First-principles data

monoclinic K2LiLaBr6 (P21/c) by r2SCAN+rVV10 shifted to the HSE06 gap -> threshold energy for direct absorption of 1 per micrometer 5.80 eV, theoretical absorption onset energy minus bandgap 0.13 eV, threshold energy for direct absorption of 10 per micrometer 5.87 eV, direct-transition absorption coefficient α(589 nm) 0.00 per μm, theoretical maximum power conversion efficiency of a 0.5 μm thick solar cell from direct absorption 0.0 %
orthorhombic CdSnSBr2 (Cmcm) by r2SCAN+rVV10 shifted to the HSE06 gap -> threshold energy for direct absorption of 1 per micrometer 3.23 eV, theoretical absorption onset energy minus bandgap 0.24 eV, threshold energy for direct absorption of 10 per micrometer 3.71 eV, direct-transition absorption coefficient α(589 nm) 0.00 per μm, theoretical maximum power conversion efficiency of a 0.5 μm thick solar cell from direct absorption 2.7 %
trigonal NaYZnCl6 (P-31c) by r2SCAN+rVV10 shifted to the HSE06 gap -> threshold energy for direct absorption of 1 per micrometer 6.07 eV, theoretical absorption onset energy minus bandgap 0.11 eV, threshold energy for direct absorption of 10 per micrometer 6.21 eV, direct-transition absorption coefficient α(589 nm) 0.00 per μm, theoretical maximum power conversion efficiency of a 0.5 μm thick solar cell from direct absorption 0.0 %
C10H18MgN12O6 (P-1) by r2SCAN+rVV10 shifted to the HSE06 gap -> threshold energy for direct absorption of 1 per micrometer 4.19 eV, theoretical absorption onset energy minus bandgap 0.08 eV, threshold energy for direct absorption of 10 per micrometer 4.29 eV, direct-transition absorption coefficient α(589 nm) 0.00 per μm, theoretical maximum power conversion efficiency of a 0.5 μm thick solar cell from direct absorption 0.0 %
triclinic C13H14Cl2SiZr (P-1) by r2SCAN+rVV10 shifted to the HSE06 gap -> threshold energy for direct absorption of 1 per micrometer 3.73 eV, theoretical absorption onset energy minus bandgap 0.03 eV, threshold energy for direct absorption of 10 per micrometer 4.29 eV, direct-transition absorption coefficient α(589 nm) 0.00 per μm, theoretical maximum power conversion efficiency of a 0.5 μm thick solar cell from direct absorption 0.5 %
trigonal Pr2H2SeS (P-3m1) by r2SCAN shifted to the HSE06 gap (remark: 4f levels left out) -> threshold energy for direct absorption of 1 per micrometer 2.78 eV, theoretical absorption onset energy minus bandgap 0.00 eV, threshold energy for direct absorption of 10 per micrometer 3.61 eV, direct-transition absorption coefficient α(589 nm) 0.00 per μm, theoretical maximum power conversion efficiency of a 0.5 μm thick solar cell from direct absorption 7.3 %
hexagonal K4Er(P3O9)2Cl·3H2O (P63/m) by r2SCAN shifted to the HSE06 gap (remark: 4f levels left out) -> threshold energy for direct absorption of 1 per micrometer 6.99 eV, theoretical absorption onset energy minus bandgap 0.50 eV, threshold energy for direct absorption of 10 per micrometer 8.86 eV, direct-transition absorption coefficient α(589 nm) 0.00 per μm, theoretical maximum power conversion efficiency of a 0.5 μm thick solar cell from direct absorption 0.0 %
monoclinic InF2 (C2/m) by r2SCAN shifted to the HSE06 gap -> threshold energy for direct absorption of 1 per micrometer 3.46 eV, theoretical absorption onset energy minus bandgap 0.16 eV, threshold energy for direct absorption of 10 per micrometer 4.04 eV, direct-transition absorption coefficient α(589 nm) 0.00 per μm, theoretical maximum power conversion efficiency of a 0.5 μm thick solar cell from direct absorption 1.3 %
triclinic Ag2S2O7 (P-1) by r2SCAN shifted to the HSE06 gap -> threshold energy for direct absorption of 1 per micrometer 5.31 eV, theoretical absorption onset energy minus bandgap 1.10 eV, threshold energy for direct absorption of 10 per micrometer 7.26 eV, direct-transition absorption coefficient α(589 nm) 0.00 per μm, theoretical maximum power conversion efficiency of a 0.5 μm thick solar cell from direct absorption 0.0 %
tetragonal AlVSbO6 (P42nm) by r2SCAN+U shifted to the HSE06 gap -> threshold energy for direct absorption of 1 per micrometer 3.41 eV, theoretical absorption onset energy minus bandgap 0.30 eV, threshold energy for direct absorption of 10 per micrometer 4.27 eV, direct-transition absorption coefficient α(589 nm) 0.00 per μm, theoretical maximum power conversion efficiency of a 0.5 μm thick solar cell from direct absorption 0.9 %
rhombohedral Ca3VCl8 (R-3m) by r2SCAN+U+rVV10 shifted to the HSE06 gap -> threshold energy for direct absorption of 1 per micrometer 5.18 eV, theoretical absorption onset energy minus bandgap 0.83 eV, threshold energy for direct absorption of 10 per micrometer 7.12 eV, direct-transition absorption coefficient α(589 nm) 0.00 per μm, theoretical maximum power conversion efficiency of a 0.5 μm thick solar cell from direct absorption 0.0 %
monoclinic Y2ScAlO6 (P21/c) by r2SCAN shifted to the HSE06 gap -> threshold energy for direct absorption of 1 per micrometer 6.51 eV, theoretical absorption onset energy minus bandgap 0.21 eV, threshold energy for direct absorption of 10 per micrometer 6.93 eV, direct-transition absorption coefficient α(589 nm) 0.00 per μm, theoretical maximum power conversion efficiency of a 0.5 μm thick solar cell from direct absorption 0.0 %
trigonal KTlTcF6 (P-31c) by r2SCAN shifted to the HSE06 gap -> threshold energy for direct absorption of 1 per micrometer 4.37 eV, theoretical absorption onset energy minus bandgap 0.07 eV, threshold energy for direct absorption of 10 per micrometer 6.04 eV, direct-transition absorption coefficient α(589 nm) 0.00 per μm, theoretical maximum power conversion efficiency of a 0.5 μm thick solar cell from direct absorption 0.0 %
NaAgP2O6 (C2/c) by r2SCAN shifted to the HSE06 gap -> threshold energy for direct absorption of 1 per micrometer 5.49 eV, theoretical absorption onset energy minus bandgap 0.88 eV, threshold energy for direct absorption of 10 per micrometer 7.27 eV, direct-transition absorption coefficient α(589 nm) 0.00 per μm, theoretical maximum power conversion efficiency of a 0.5 μm thick solar cell from direct absorption 0.0 %
rhombohedral Cs2CePd3F12 (R-3m) by r2SCAN shifted to the HSE06 gap -> threshold energy for direct absorption of 1 per micrometer 3.19 eV, theoretical absorption onset energy minus bandgap 0.08 eV, threshold energy for direct absorption of 10 per micrometer 3.35 eV, direct-transition absorption coefficient α(589 nm) 0.00 per μm, theoretical maximum power conversion efficiency of a 0.5 μm thick solar cell from direct absorption 2.7 %
Cs2SiS3 (C2/m) by r2SCAN+rVV10 shifted to the HSE06 gap -> threshold energy for direct absorption of 1 per micrometer 4.40 eV, theoretical absorption onset energy minus bandgap 0.34 eV, threshold energy for direct absorption of 10 per micrometer 4.75 eV, direct-transition absorption coefficient α(589 nm) 0.00 per μm, theoretical maximum power conversion efficiency of a 0.5 μm thick solar cell from direct absorption 0.0 %
monoclinic BaGaAlO4 (C2) by r2SCAN shifted to the HSE06 gap -> threshold energy for direct absorption of 1 per micrometer 5.49 eV, theoretical absorption onset energy minus bandgap 0.14 eV, threshold energy for direct absorption of 10 per micrometer 6.19 eV, direct-transition absorption coefficient α(589 nm) 0.00 per μm, theoretical maximum power conversion efficiency of a 0.5 μm thick solar cell from direct absorption 0.0 %
MnP4O11 (P21/c) by r2SCAN+U shifted to the HSE06 gap -> threshold energy for direct absorption of 1 per micrometer 6.33 eV, theoretical absorption onset energy minus bandgap 1.05 eV, threshold energy for direct absorption of 10 per micrometer 8.56 eV, direct-transition absorption coefficient α(589 nm) 0.00 per μm, theoretical maximum power conversion efficiency of a 0.5 μm thick solar cell from direct absorption 0.0 %
CsFeCl4 (Pnma) by r2SCAN+U+rVV10 shifted to the HSE06 gap -> threshold energy for direct absorption of 1 per micrometer 3.80 eV, theoretical absorption onset energy minus bandgap 0.09 eV, threshold energy for direct absorption of 10 per micrometer 3.95 eV, direct-transition absorption coefficient α(589 nm) 0.00 per μm, theoretical maximum power conversion efficiency of a 0.5 μm thick solar cell from direct absorption 0.3 %
rhombohedral SrBi2ZrO6 (R3) by r2SCAN shifted to the HSE06 gap -> threshold energy for direct absorption of 1 per micrometer 4.28 eV, theoretical absorption onset energy minus bandgap 0.07 eV, threshold energy for direct absorption of 10 per micrometer 4.33 eV, direct-transition absorption coefficient α(589 nm) 0.00 per μm, theoretical maximum power conversion efficiency of a 0.5 μm thick solar cell from direct absorption 0.0 %
monoclinic Ni2(TeO3)Cl2 (P21/m) by r2SCAN+U+rVV10 shifted to the HSE06 gap -> threshold energy for direct absorption of 1 per micrometer 3.95 eV, theoretical absorption onset energy minus bandgap 0.24 eV, threshold energy for direct absorption of 10 per micrometer 4.70 eV, direct-transition absorption coefficient α(589 nm) 0.00 per μm, theoretical maximum power conversion efficiency of a 0.5 μm thick solar cell from direct absorption 0.1 %
alpha-ScO(OH) by r2SCAN shifted to the HSE06 gap -> threshold energy for direct absorption of 1 per micrometer 6.84 eV, theoretical absorption onset energy minus bandgap 0.30 eV, threshold energy for direct absorption of 10 per micrometer 7.10 eV, direct-transition absorption coefficient α(589 nm) 0.00 per μm, theoretical maximum power conversion efficiency of a 0.5 μm thick solar cell from direct absorption 0.0 %
monoclinic C10H18O4 (P21/c) by r2SCAN+rVV10 shifted to the HSE06 gap -> threshold energy for direct absorption of 1 per micrometer 7.33 eV, theoretical absorption onset energy minus bandgap 0.37 eV, threshold energy for direct absorption of 10 per micrometer 8.20 eV, direct-transition absorption coefficient α(589 nm) 0.00 per μm, theoretical maximum power conversion efficiency of a 0.5 μm thick solar cell from direct absorption 0.0 %
monoclinic Ba2BiSbO6 (C2/m) by r2SCAN shifted to the HSE06 gap -> threshold energy for direct absorption of 1 per micrometer 3.96 eV, theoretical absorption onset energy minus bandgap 1.15 eV, threshold energy for direct absorption of 10 per micrometer 3.98 eV, direct-transition absorption coefficient α(589 nm) 0.00 per μm, theoretical maximum power conversion efficiency of a 0.5 μm thick solar cell from direct absorption 0.0 %